## CaLaSn$_{2}$O$_{6}$ (space group R32)
SevenNet-l3i5 (machine-learned potential) results
cell volume per atom: 14 Å3/atom

## CrOBr, 2D form, at the lattice parameters of CrOCl
GGA-PBEsol results
orientationally averaged effective hole mass (harmonic average): 0.578 mₑ
maximum local spin moment: 2.365 μ_B

## BaPbZr$_{2}$O$_{6}$ (space group Cm), -1.5% equibiaxial strain in (100)
mBJ results
remark: doubtful
orientationally averaged effective hole mass (harmonic average): 1.769 mₑ

## Mg$_{2}$SiO$_{4}$ (space group I4/mmm), at 10 gigapascals
HSE06@PBE results
calculated direct band gap: 6.428 eV
measured: Mg2SiO4 (forsterite, Pnma) at ambient pressure: band gap 8.8 eV

## 2H-CuGaO2 (space group P63/mmc)
GGA-PBEsol results
lowest optical-branch frequency at the BZ center (negative for an imaginary mode): 54.28 cm-1
average high-frequency dielectric constant: 5.932
direction-averaged n(0): 2.436

## KScZr$_{2}$O$_{6}$ (space group Amm2)
MACE-MPA-0 (machine-learned potential) results
G$_{H}$: 30.78 GPa
E$_{Hill}$: 85.11 GPa
ν$_{VRH}$: 0.383
longitudinal acoustic velocity (polycrystalline average): 6.303 km/s
transverse elastic wave velocity in the polycrystal: 2.747 km/s
θ$_{D}$ from elastic constants: 376.5 K

## MoTe$_{2}$, 2D form, isotropic in-plane strain of +6%
HSE06 hybrid DFT results
calculated direct band gap: 1.114 eV

## TaMoN$_{2}$ (space group P$\bar{6}$m2)
rev-vdW-DF2 results
cell volume per atom: 10 Å3/atom